First-principles data

* amorphous InGaZnO4 quenched at 3 K/ps, In atom (bonded to 6 O; 3.21 Å from the defect) at an O vacancy (charge +2; the missing O was bonded to 3 Ga; nearest metals Ga at 1.6 Å, Ga at 2.1 Å, Ga at 2.7 Å, Ga at 2.7 Å and In at 3.2 Å): LAK on r²SCAN geometries (remark: such values missed their lab check, which had only other elements; a learned potential made the glass; includes a lasting rearrangement of the glass) quadrupole coupling C_Q of ¹¹⁵In -137 MHz